DFT results

C on Si's site near the interface of nitrided SiO2 on the polar faces of 4H-SiC (0.9 Å into the amorphous SiO2 from interface 2, the C face, (000-1), of 4H-SiC against nitrided SiO2, at a site bonded to 1 C + 3 O) was studied in HISS (remark: one site in one model; a metastable level in HSE06; includes a wider rearrangement of the stack; not converged with the cell's size; its depth differs with its charge; the same calculation in HSE06 missed its lab check), where its E(+2/+1) − EV in terms of the 4H-SiC valence band edge equals 0.26 eV.